First-principles data

[GGA-PBEsol] triclinic BiCdAsO₅ (space group P-1), (001) biaxial strain, ε∥ = +3%, ε⊥ = 0: strain energy per atom = 8.509 meV per atom, mean in-plane stress σ∥ (positive = tensile) = 3.253 GPa
[r²SCAN] hexagonal Mn3Ge (space group P63/mmc), +0.75% uniaxial strain along [0001] (remark: doubtful): spin polarization near EF = -32.05 %